| compound | space group | method | frequency of the lowest Γ-point optical mode (negative values denote imaginary frequencies) [cm⁻¹] |
|---|---|---|---|
| PtPdNi5 | Imm2 | EAM (force field) | 63.52 |
| CoPdRuV | Pmmm | PET-OMat-S (machine-learned potential) | 56.71 |
| CSe₂Sn₆ | C2/m | PET-OMat-S (machine-learned potential) | 27.40 |
| KZnSbBr2Cl4 | C2 | PBEsol | 22.82 |